{"formula": "corundum (aluminum oxide)", "case": "carbon-magnesium pair (C_O–Mg_Al), lowest formation energy configuration for each q", "xc": "r²SCAN", "remark": "the supercell may bias an open shell's anisotropy; not checked against measurements", "slope of the formation energy with tensile biaxial strain in the (001) plane (charge -1, Fermi level at the valence band top) [meV/%]": -311, "slope of the formation energy with tensile strain under uniaxial stress along [100] (charge -1, Fermi level at the valence band top, minimum over orientations) [meV/%]": -139, "slope of the formation energy with tensile strain under uniaxial stress along [100] (charge -1, Fermi level at the valence band top, maximum over orientations) [meV/%]": -82}
{"formula": "magnesium oxide", "case": "aluminum-nitrogen pair (Al_Mg–N_O), lowest formation energy configuration for each q", "xc": "DD-r2SCAN", "remark": "the supercell may bias an open shell's anisotropy; not checked against measurements", "slope of the formation energy with tensile biaxial strain in the (001) plane (charge +1, Fermi level at the valence band top, minimum over orientations) [meV/%]": 4, "slope of the formation energy with tensile biaxial strain in the (001) plane (charge +1, Fermi level at the valence band top, maximum over orientations) [meV/%]": 12, "slope of the formation energy with tensile strain under uniaxial stress along [110] (charge +1, Fermi level at the valence band top, minimum over orientations) [meV/%]": -31, "slope of the formation energy with tensile strain under uniaxial stress along [110] (charge +1, Fermi level at the valence band top, maximum over orientations) [meV/%]": 35}
{"formula": "m-hafnia", "case": "tungsten-yttrium pair (W_Hf–Y_Hf), lowest formation energy configuration for each q", "xc": "DD-r2SCAN", "remark": "the supercell may bias an open shell's anisotropy; not checked against measurements", "slope of the formation energy with tensile biaxial strain in the (001) plane (charge 0) [meV/%]": -35, "slope of the formation energy with tensile strain under uniaxial stress along [100] (charge 0) [meV/%]": -16}
{"formula": "tetragonal rutile tin dioxide", "case": "substitutional calcium impurity at the tin site (Ca_Sn), lowest formation energy configuration for each q", "xc": "HSEsol", "remark": "the supercell may bias an open shell's anisotropy; not checked against measurements", "slope of the formation energy with tensile biaxial strain in the (001) plane (charge 0) [meV/%]": -202, "slope of the formation energy with tensile strain under uniaxial stress along [100] (charge 0) [meV/%]": -40}
{"formula": "beta-gallium(III) oxide", "sg": "No. 12", "case": "silicon-zinc pair (Si_Ga–Zn_Ga), lowest formation energy configuration for each q", "xc": "r²SCAN", "remark": "the supercell may bias an open shell's anisotropy; not checked against measurements", "slope of the formation energy with tensile biaxial strain in the (001) plane (charge +1, Fermi level at the valence band top) [meV/%]": -18, "slope of the formation energy with tensile strain under uniaxial stress along [100] (charge +1, Fermi level at the valence band top) [meV/%]": -24}
{"formula": "β-silicon nitride", "case": "carbon-vacancy pair (C_Si–V_Si), lowest formation energy configuration for each q", "xc": "DD-r2SCAN", "remark": "the spin is unsure; the supercell may bias an open shell's anisotropy; not checked against measurements", "slope of the formation energy with tensile biaxial strain in the (001) plane (charge 0) [meV/%]": -90, "slope of the formation energy with tensile strain under uniaxial stress along [100] (charge 0, minimum over orientations) [meV/%]": -185, "slope of the formation energy with tensile strain under uniaxial stress along [100] (charge 0, maximum over orientations) [meV/%]": 138}
{"formula": "cubic Y2O3", "sg": "Ia-3", "case": "Co on Y's site, in its lowest form at each charge", "xc": "HSE", "remark": "the supercell may bias an open shell's anisotropy; not checked against measurements", "slope of the formation energy with tensile biaxial strain in the (001) plane (charge 0, minimum over orientations) [meV/%]": 102, "slope of the formation energy with tensile biaxial strain in the (001) plane (charge 0, maximum over orientations) [meV/%]": 136, "slope of the formation energy with tensile strain under uniaxial stress along [110] (charge 0, minimum over orientations) [meV/%]": 23, "slope of the formation energy with tensile strain under uniaxial stress along [110] (charge 0, maximum over orientations) [meV/%]": 75}
{"formula": "alpha-quartz silica", "sg": "No. 154", "case": "hafnium-nitrogen pair (Hf_Si–N_O), lowest formation energy configuration for each q", "xc": "HSE", "remark": "the pair may not be bound; the supercell may bias an open shell's anisotropy; not checked against measurements", "slope of the formation energy with tensile biaxial strain in the (001) plane (charge 0) [meV/%]": -101, "slope of the formation energy with tensile strain under uniaxial stress along [100] (charge 0, minimum over orientations) [meV/%]": -81, "slope of the formation energy with tensile strain under uniaxial stress along [100] (charge 0, maximum over orientations) [meV/%]": 8}
{"formula": "rhombohedral LaAlO3", "sg": "R-3c", "case": "Ni on Al's site, in its lowest form at each charge", "xc": "r²SCAN", "remark": "rough, as the host's stress is far from linear; the supercell may bias an open shell's anisotropy; not checked against measurements", "slope of the formation energy with tensile biaxial strain in the (001) plane (charge 0) [meV/%]": -52, "slope of the formation energy with tensile strain under uniaxial stress along [100] (charge 0, minimum over orientations) [meV/%]": -25, "slope of the formation energy with tensile strain under uniaxial stress along [100] (charge 0, maximum over orientations) [meV/%]": 2}
{"formula": "sinoite (disilicon dinitride oxide)", "case": "oxygen–silicon divacancy (V_O–V_Si), lowest formation energy configuration for each q", "xc": "r²SCAN", "remark": "the spin is unsure; the supercell may bias an open shell's anisotropy; not checked against measurements", "slope of the formation energy with tensile biaxial strain in the (001) plane (charge 0) [meV/%]": -10, "slope of the formation energy with tensile strain under uniaxial stress along [100] (charge 0) [meV/%]": 19}
{"formula": "HZO", "sg": "No. 7", "case": "tungsten-yttrium pair (W_Hf–Y_Zr), alloy with ordered site occupancies, energetically preferred defect structure taken separately for each charge", "xc": "HSE", "remark": "the supercell may bias an open shell's anisotropy; not checked against measurements", "slope of the formation energy with tensile biaxial strain in the (001) plane (charge -1, Fermi level at the valence band top) [meV/%]": -58, "slope of the formation energy with tensile strain under uniaxial stress along [100] (charge -1, Fermi level at the valence band top) [meV/%]": 15}
{"formula": "monoclinic zirconium dioxide", "sg": "No. 14", "case": "nitrogen-tantalum pair (N_O–Ta_Zr), lowest formation energy configuration for each q", "xc": "HSE", "remark": "the supercell may bias an open shell's anisotropy; not checked against measurements", "slope of the formation energy with tensile biaxial strain in the (001) plane (charge -1, Fermi level at the valence band top) [meV/%]": -4, "slope of the formation energy with tensile strain under uniaxial stress along [100] (charge -1, Fermi level at the valence band top) [meV/%]": -32}
{"formula": "bixbyite In2O3", "sg": "Ia-3", "case": "C on O's site next to Ti on In's site, in its lowest form at each charge", "xc": "r²SCAN", "remark": "the supercell may bias an open shell's anisotropy; not checked against measurements", "slope of the formation energy with tensile biaxial strain in the (001) plane (charge +2, Fermi level at the valence band top, minimum over orientations) [meV/%]": -67, "slope of the formation energy with tensile biaxial strain in the (001) plane (charge +2, Fermi level at the valence band top, maximum over orientations) [meV/%]": 82, "slope of the formation energy with tensile strain under uniaxial stress along [110] (charge +2, Fermi level at the valence band top, minimum over orientations) [meV/%]": -26, "slope of the formation energy with tensile strain under uniaxial stress along [110] (charge +2, Fermi level at the valence band top, maximum over orientations) [meV/%]": 38}
{"formula": "quartz-type germania", "case": "fluorine-fluorine pair (F_O–F_O), lowest formation energy configuration for each q", "xc": "HSE", "remark": "the pair may not be bound; not checked against measurements", "slope of the formation energy with tensile biaxial strain in the (001) plane (charge -2, Fermi level at the valence band top) [meV/%]": -58, "slope of the formation energy with tensile strain under uniaxial stress along [100] (charge -2, Fermi level at the valence band top, minimum over orientations) [meV/%]": -30, "slope of the formation energy with tensile strain under uniaxial stress along [100] (charge -2, Fermi level at the valence band top, maximum over orientations) [meV/%]": -17}